Computed values

Compound, Symmetry, Theory, Result
monoclinic Cs3HoPr2Se6, C2/m, r2SCAN+rVV10 shifted to the HSE06 gap, refractive index at 589 nm (perpendicular to the ab plane) 2.36; refractive index at 589 nm (along b) 2.48; refractive index at 589 nm (along a) 2.48
rhombohedral F8K3Na3Ni, R-3m, r2SCAN+U, magnetic moment 0.13 μB/atom
monoclinic Ga2Rb2Sb2Se, C2/m, r2SCAN+rVV10, "band centre from the valence band top (filled shells, Sb 5s) -8.66 eV; electrons per atom (filled shells, Sb 5p) 3.7; band centre from the valence band top (filled shells, Sb 5p) -1.96 eV; electrons per atom (filled shells, Se 4p) 4.9; band centre from the valence band top (filled shells, Se 4p) -2.26 eV"
monoclinic CaSe4SnSr2, P2/m, r²SCAN, r2SCAN gap without the coupling 2.04 eV
tetragonal In2LaY2, P4/mbm, r²SCAN, states at the Fermi level 0.86 per eV per atom
V2WP3, Pmc21, r²SCAN, magnetic moment 0.00 μB/atom
K3Na4Hg4, Immm, r²SCAN, volume 34.8 Å³/atom
Nb4VSn2, R-3m, r²SCAN, magnetic moment 0.18 μB/atom
tetragonal Cu2NiPd, P4/mmm, r²SCAN, mean interband ε2 from 800 to 2500 nm 40
monoclinic BMn3O5, P2/m, r2SCAN+U, Curie Weiss temperature 75 K
rhombohedral AsLa2Rh3, R-3m, r²SCAN, interband ε2 (0.5 eV) 66; interband ε2 (0.75 eV) 45; interband ε2 (1 eV) 29; interband ε2 (1.25 eV) 25; interband ε2 (1.5 eV) 22; interband ε2 (2 eV) 21
hexagonal Au2Ga2Sn, P6_3/mmc, r²SCAN, plasma frequency 6.54 eV; rms Fermi velocity 10.7 ×10⁵ m/s; resistivity times mean free path 12.7 ×10⁻¹⁶ Ω m²; lowest plasma frequency 4.79 eV; highest plasma frequency 7.26 eV; resistivity times mean free path along best axis 10.3 ×10⁻¹⁶ Ω m²
tetragonal BaCu5La4O12, P4/m, r2SCAN shifted to the HSE06 gap, refractive index at long wavelengths 2.43; electronic permittivity 5.91; refractive index at 589 nm 2.64; birefringence at long wavelengths 0.206; birefringence at 589 nm 0.303; Abbe number 7.4
monoclinic LaNa2PaS4, P2/m, HSE06, calculated band gap 0.00 eV
monoclinic Cl6HgIr, C2, HSE06, calculated band gap 0.47 eV
orthorhombic La2NbO5, Pnma, r²SCAN, density 5.86 g/cm³